First-principles data

Within r2SCAN+rVV10, (La_Hf, V_O) defect pair at the 180° domain wall parallel to (010) in the polar orthorhombic Pca2₁ phase of HfO$_2$ (sign change of the tetragonal order parameter at a locally Pbca wall, polar sheets in register, charge +1 defect at (x, y, z) = (0, 0, 0) and (0.25, -0.25, 0.25) of the nonpolar parent cell, 3-fold O site, one such defect every 53 Å² of wall) (remark: not checked against measurements; the defect's form is only metastable; a lower form on the path isn't counted; uncorrected for its images' field, which can attract the wall) is found to have a defect binding energy at the domain wall, where positive values favour binding of -0.040 eV.
Zn_Al substitutional defect at the 180° DW on (21-30) in wz-AlN (IDB* wall with one kink per 2.5 unit cells, moving by kink propagation, q = -1, wall area per defect 82 Å²) was studied in r2SCAN+rVV10 (remark: not checked against measurements; uncorrected for its images' field, which can attract the wall), where its defect binding energy at the domain wall, where positive values favour binding equals 0.037 eV and its energy difference between the two domains (absolute value) equals 0.000 eV.
Within PBEsol on r2SCAN+rVV10 geometries, C in place of N at the 180° domain wall on (21-30) in wurtzite AlN (an IDB* with a kink every 2½ cells, whose step moves those kinks, charge -1, one defect per 82 Å² of wall) (remark: not checked against measurements; uncorrected for its images' field, which can attract the wall) is found to have a defect binding energy at the domain wall, where positive values favour binding of 0.008 eV and an energy difference between the two domains (absolute value) of 0.000 eV.
Within LDA on r2SCAN+rVV10 geometries, the (Mg_Ti–V_O) defect associate at the 180° domain wall lying in the (100) plane of tetragonal BaTiO$_3$ (with a and b clamped to SrTiO3, charge 0, defect at (0.5, 0.5, 0.5) and (0.5, 0.5, 0) of the non-polar parent's cell, one defect per 65 Å² of wall) (remark: not checked against measurements; the defect partly reverses its neighbours) is found to have a defect binding energy at the domain wall, where positive values favour binding of 0.029 eV and an energy difference between the two domains (absolute value) of 0.038 eV.
(Al_Hf, V_O) defect pair at the 180° domain wall parallel to (010) in the polar orthorhombic Pca2₁ phase of Hf$_{0.5}$Zr$_{0.5}$O$_2$ (polar layers in register with no change of tetragonal pattern, alternating cation planes normal to c, complex with q = +1 at (0, 0, 0) and (-0.25, -0.25, -0.25) referred to the non-polar parent cell, O site in 3-fold coordination, domain boundary area of 53 Å² per complex) was studied in PBEsol on r2SCAN+rVV10 geometries (remark: not checked against measurements; the defect partly reverses its neighbours; the wall slides freely from some places; uncorrected for its images' field, which can attract the wall), where its defect binding energy at the domain wall, where positive values favour binding equals 0.843 eV.
Within r2SCAN on r2SCAN+rVV10 geometries, Al in place of Zr paired with a vacancy of O at the 180° domain wall on (100) in polar orthorhombic (Pca21) ZrO2 (with the tetragonal pattern reversed and the polar layers in register, charge +1, defect at (0, 0, 0) and (0.25, -0.25, 0.25) of the non-polar parent's cell, 3-fold O site, one defect per 51 Å² of wall) (remark: not checked against measurements; the defect changes its form as the wall passes; a layer can be half reversed, so the wall's places are only nominal; uncorrected for its images' field, which can attract the wall) is found to have a defect binding energy at the domain wall, where positive values favour binding of 1.044 eV.
La in place of Zr at the 180° domain wall on (100) in polar orthorhombic (Pca21) ZrO2 (with the tetragonal pattern reversed and the polar layers in register, charge -1, defect at (0, 0, 0) of the non-polar parent's cell, one defect per 51 Å² of wall) was studied in HSE06 on r2SCAN+rVV10 geometries (remark: not checked against measurements; uncorrected for its images' field, which can attract the wall), where its defect binding energy at the domain wall, where positive values favour binding equals 0.369 eV and its energy difference between the two domains (absolute value) equals 0.001 eV.
a barium vacancy point defect sitting on the 180° wall between ferroelectric domains, wall plane (100), in the tetragonal phase of BaTiO$_3$ (pseudomorphic to SrTiO$_3$, q = -2, defect coordinates (0, 0, 0) referred to the non-polar parent structure, defect coverage of one per 65 Å² of wall) was studied in r2SCAN on r2SCAN+rVV10 geometries (remark: not checked against measurements; uncorrected for its images' field, which can attract the wall), where its defect binding energy at the domain wall, where positive values favour binding equals 0.012 eV and its energy difference between the two domains (absolute value) equals 0.000 eV.
Within PBEsol on r2SCAN+rVV10 geometries, (Al_Hf, V_O) defect pair at the 180° domain wall parallel to (100) in the polar orthorhombic Pca2₁ phase of HfO$_2$ (with the tetragonal pattern reversed and the polar layers in register, charge +1, defect at (0, 0, 0) and (-0.25, -0.25, 0.25) of the non-polar parent's cell, 3-fold O site, one defect per 51 Å² of wall) (remark: not checked against measurements; the wall slides freely from some places; uncorrected for its images' field, which can attract the wall) is found to have a defect binding energy at the domain wall, where positive values favour binding of 0.717 eV.
Within PBEsol on r2SCAN+rVV10 geometries, Sm substituting for Hf at the 180° domain wall on (010) in ferroelectric orthorhombic (Pca2_1) Hf$_{0.5}$Zr$_{0.5}$O$_2$ (sign change of the tetragonal order parameter at a locally Pbca wall, polar sheets in register, layer-by-layer cation order along c, charge -1 defect at (x, y, z) = (0, 0, 0) of the nonpolar parent cell, one every 53 Å² of wall) (remark: not checked against measurements; uncorrected for its images' field, which can attract the wall) is found to have a defect binding energy at the domain wall, where positive values favour binding of 0.054 eV and an energy difference between the two domains (absolute value) of 0.000 eV.
Lu_Al substitutional defect at the 180° DW on (10-10) in wz-AlN (IDB* boundary (zigzag), defect carrying charge 0, sheet density of one defect per 93 Å²) was studied in r2SCAN on r2SCAN+rVV10 geometries (remark: not checked against measurements), where its defect binding energy at the domain wall, where positive values favour binding equals 0.025 eV and its energy difference between the two domains (absolute value) equals 0.000 eV.
O_N substitutional defect at the 180° DW on (21-30) in wz-AlN (IDB* wall with one kink per 2.5 unit cells, moving by kink propagation, q = +1, wall area per defect 82 Å²) was studied in r2SCAN+rVV10 (remark: not checked against measurements; uncorrected for its images' field, which can attract the wall), where its defect binding energy at the domain wall, where positive values favour binding equals 0.141 eV and its energy difference between the two domains (absolute value) equals 0.000 eV.
Hf_Ti substitutional defect at the 180° DW on (100) in tetragonal BaTiO$_3$ (pseudomorphic to SrTiO$_3$, q = 0, defect coordinates (0.5, 0.5, 0.5) referred to the non-polar parent structure, defect coverage of one per 65 Å² of wall) was studied in r2SCAN+rVV10 (remark: not checked against measurements), where its defect binding energy at the domain wall, where positive values favour binding equals 0.027 eV and its energy difference between the two domains (absolute value) equals 0.000 eV.
Within LDA on r2SCAN+rVV10 geometries, Nb in place of Ta at the 180° domain wall on (11-20) in R3c LiTaO3 (the Y wall, charge 0, defect at (0, 0, 0) of the non-polar parent's rhombohedral cell, one defect per 81 Å² of wall) (remark: not checked against measurements) is found to have a defect binding energy at the domain wall, where positive values favour binding of -0.006 eV and an energy difference between the two domains (absolute value) of 0.000 eV.
N in place of O at the 180° domain wall on (010) in polar orthorhombic (Pca21) Hf0.5Zr0.5O2 (with the tetragonal pattern reversed and the polar layers in register, which is locally Pbca, cations ordered in planes that alternate along c, at +1% biaxial strain across the polar axis, charge -1, defect at (0.25, 0.25, 0.25) of the non-polar parent's cell, 4-fold O site, one defect per 53 Å² of wall) was studied in LDA on r2SCAN+rVV10 geometries (remark: not checked against measurements; uncorrected for its images' field, which can attract the wall), where its defect binding energy at the domain wall, where positive values favour binding equals 0.009 eV and its energy difference between the two domains (absolute value) equals 0.008 eV.
a pair of Mg and Hf atoms, each substituting for Ga, at the 180° domain wall on the (10-10) plane of wurtzite GaN (zigzag IDB*, q = 0, defect sites (0.333, 0.667, 0) and (-0.667, -0.333, 0) in the nonpolar parent cell, 1 defect per 99 Å²) was studied in r2SCAN on r2SCAN+rVV10 geometries (remark: not checked against measurements), where its defect binding energy at the domain wall, where positive values favour binding equals 0.153 eV and its energy difference between the two domains (absolute value) equals 0.000 eV.